First-principles data

Within PBEsol, ordered Ta2Mo0.5W0.5Co (P4/mmm) (superlattice with 1/1 periodicity) is found to have a density of states within about 0.4 eV of the Fermi level of 0.703 states/eV per atom, a spin polarisation near the Fermi level of 23.51 % and a largest spin moment on one atom of 1.069 μB.

Within optB86b-vdW, Ti2CoRuPt2Cu2 (Pmmm) (superlattice with 1/1 periodicity) (remark: doubtful) is found to have a density of states within about 0.4 eV of the Fermi level of 0.487 states/eV per atom.

Within SCAN, Nb3Au (Pm-3n) is found to have a density of states within about 0.4 eV of the Fermi level of 1.153 states/eV per atom.

ZrTi (P-6m2) (1 + 1 superlattice) was studied in r2SCAN, where its density of states within about 0.4 eV of the Fermi level equals 1.084 states/eV per atom.

ordered ZrTa0.5Nb0.5N2 (Cm) (superlattice with 1/1 periodicity) was studied in PBEsol, where its density of states within about 0.4 eV of the Fermi level equals 0.340 states/eV per atom.

Sc2Ta2AuAg (Cm) was studied in PBE, where its density of states within about 0.4 eV of the Fermi level equals 0.683 states/eV per atom.

Ta4NbVN6 (P-6) (superlattice with 1/1 periodicity) was studied in PBEsol, where its density of states within about 0.4 eV of the Fermi level equals 0.161 states/eV per atom.

Hf2Zr2CN3 (Cm) (superlattice with 4/4 periodicity) was studied in r2SCAN, where its density of states within about 0.4 eV of the Fermi level equals 0.266 states/eV per atom.

Within r2SCAN, BaNi2AsP (Cmmm) (superlattice with 1/1 periodicity) is found to have a density of states within about 0.4 eV of the Fermi level of 0.637 states/eV per atom.

Within PBEsol, ZrSnSe2S2 (Pm) (3 + 3 superlattice) is found to have a density of states within about 0.4 eV of the Fermi level of 0.211 states/eV per atom.

Within revPBE, CaFeO2 (P4/mmm) is found to have a density of states within about 0.4 eV of the Fermi level of 0.431 states/eV per atom, a spin polarisation near the Fermi level of -56.98 % and a largest spin moment on one atom of 2.666 μB.

HfZrCN (Pm) (superlattice with 2/2 periodicity) was studied in r2SCAN+rVV10, where its density of states within about 0.4 eV of the Fermi level equals 0.234 states/eV per atom.

Within PBE, CoNiTe4 (P-3m1) (superlattice with 1/1 periodicity) is found to have a density of states within about 0.4 eV of the Fermi level of 0.516 states/eV per atom.

NiRuSi4 (P4/mmm) (superlattice with 1/1 periodicity) was studied in r2SCAN, where its density of states within about 0.4 eV of the Fermi level equals 0.329 states/eV per atom.

C15 ZrIr2 was studied in optB88-vdW, where its density of states within about 0.4 eV of the Fermi level equals 0.929 states/eV per atom.

Within PBEsol, YSc2N3 (P-3m1) is found to have a density of states within about 0.4 eV of the Fermi level of 0.043 states/eV per atom.

Zr2N (P42/mnm) was studied in PBEsol, where its density of states within about 0.4 eV of the Fermi level equals 0.508 states/eV per atom.

Within PBE, Li4Cu2GeSb (P-4m2) (superlattice with 1/1 periodicity) is found to have a density of states within about 0.4 eV of the Fermi level of 0.201 states/eV per atom.

Within PBE+D3(BJ), ordered Ba0.5Ca0.5Al2PbSi (P3m1) (superlattice with 2/2 periodicity) is found to have a density of states within about 0.4 eV of the Fermi level of 0.276 states/eV per atom.

Within LDA, WGeSi (I4mm) is found to have a density of states within about 0.4 eV of the Fermi level of 0.192 states/eV per atom.

Within AM05, Ca3La3Pb2 (R-3m) (superlattice with 1/1 periodicity) is found to have a density of states within about 0.4 eV of the Fermi level of 0.860 states/eV per atom.

Within LDA, Hf3CN (R-3) is found to have a density of states within about 0.4 eV of the Fermi level of 0.541 states/eV per atom.

Within PW91, FeWSi2 (Amm2) is found to have a density of states within about 0.4 eV of the Fermi level of 0.617 states/eV per atom, a spin polarisation near the Fermi level of -12.85 % and a largest spin moment on one atom of 0.990 μB.

Within PBE, HfZrNbN3 (P3m1) is found to have a density of states within about 0.4 eV of the Fermi level of 0.355 states/eV per atom.

Ba4BiSb (I4mm) (1 + 1 superlattice) was studied in PBEsol, where its density of states within about 0.4 eV of the Fermi level equals 0.730 states/eV per atom.

CoNiSi4 (R-3m) was studied in PBE, where its density of states within about 0.4 eV of the Fermi level equals 0.185 states/eV per atom.

Within PBEsol, La3Sc (Imm2) is found to have a density of states within about 0.4 eV of the Fermi level of 1.660 states/eV per atom.

Pd was studied in PBE+SOC (remark: doubtful), where its density of states within about 0.4 eV of the Fermi level equals 1.653 states/eV per atom.

MnCoAs2P2 (P2) (2 + 2 superlattice) was studied in PBEsol, where its density of states within about 0.4 eV of the Fermi level equals 0.412 states/eV per atom, its spin polarisation near the Fermi level equals -36.23 % and its largest spin moment on one atom equals 0.613 μB.

CoNiGeSi (Pmm2) was studied in SCAN, where its density of states within about 0.4 eV of the Fermi level equals 0.442 states/eV per atom.

Within SCAN, AlAg (P4/nmm) is found to have a density of states within about 0.4 eV of the Fermi level of 0.234 states/eV per atom.

Within PBEsol, Zr3CN (R3m) is found to have a density of states within about 0.4 eV of the Fermi level of 0.543 states/eV per atom.